When the (10-10) surface of FePd2Be15 (P3m1) is calculated with PBEsol, the surface energy per unit area is 2.46 J m-2.